- AuReO4 (gold rhenium oxide) (I41/a): LDA (remark: doubtful: it includes the strain energy of another functional's geometry) formation energy -1.17 eV per atom
- NiCuIn4 intermetallic (I422): PBE formation energy -0.06 eV per atom
- SnTe (tin telluride) (Pnma): LDA (remark: doubtful: it includes the strain energy of another functional's geometry) formation energy -0.23 eV per atom [experiment: SnTe (NaCl structure (B1), Fm-3m): formation enthalpy = -61.2 kJ/mol (298 K)]
- CTiO4 (F-43m): AM05 formation energy -1.99 eV per atom
- MoSSe (P-6m2): LDA (remark: doubtful: it includes the strain energy of another functional's geometry) formation energy -0.90 eV per atom
- Na2CoNiF6 (sodium cobalt nickel fluoride) (C2): PBE+U formation energy -2.57 eV per atom
- HfWZr2S8 (hafnium tungsten zirconium sulfide) (C2/m): rSCAN (remark: doubtful: it includes the strain energy of another functional's geometry) formation energy -1.47 eV per atom
- PI3 (R-3): PBE+D3(BJ) formation energy -0.38 eV per atom [experiment: PI3 (P63): formation enthalpy = -10.9 kcal/mol (298 K, relative to white phosphorus)]
- HgGe4S5 (I4/mmm): PBEsol formation energy -0.23 eV per atom
- Pb2RuTaO6 (Pmm2): MACE-MPA-0 (machine-learned potential) formation energy -1.76 eV per atom
- ordered Si0.5Ge0.5 (C2/c): PET-MAD-S 1.6 (machine-learned potential) formation energy 0.00 eV per atom
- Co3Ni2Ge2Si3 (Cmmm): r2SCAN+rVV10 (remark: doubtful: it includes the strain energy of another functional's geometry) formation energy -0.23 eV per atom
- MoHfSiN (R3m): LAK (remark: doubtful: it includes the strain energy of another functional's geometry) formation energy -0.44 eV per atom
- Ba5Fe4CO13 (Pm): PBE+U formation energy -2.42 eV per atom
- SnPtS4 (tin platinum sulfide) (P-3m1): MACE-MPA-0+D3(BJ) (machine-learned potential) formation energy -0.50 eV per atom
- ordered Cd0.8Hg0.2Se (I-4m2): WC (remark: doubtful: it includes the strain energy of another functional's geometry) formation energy -0.49 eV per atom
- Li4Ti3Mn5O16 (Cm): PBE+U formation energy -2.55 eV per atom
- HfCuGe (hafnium copper germanide) (I4/mmm): vdW-DF2 (remark: doubtful: it includes the strain energy of another functional's geometry) formation energy -0.19 eV per atom
- Fe2CoNi intermetallic (P2/m): r2SCAN (remark: doubtful: it includes the strain energy of another functional's geometry) formation energy -0.05 eV per atom
- Ba2SrSn3O9 (barium strontium tin oxide) (P4/mmm): PBEsol formation energy -2.29 eV per atom
- ordered PbGe0.5Sn0.5 (P3m1): PBE formation energy 0.25 eV per atom
- TaAg intermetallic (Cmmm): PBEsol formation energy 0.32 eV per atom
- Zr2NbN3 (zirconium niobium nitride) (P-6): SevenNet-0 (machine-learned potential) formation energy -1.24 eV per atom
- SnPtSSe3 (Pm): PBE+D3(BJ) formation energy -0.41 eV per atom